When Sr2LaSi5 in Cmcm is calculated with r2SCAN+rVV10, the ΔEf is -0.5 eV atom⁻¹.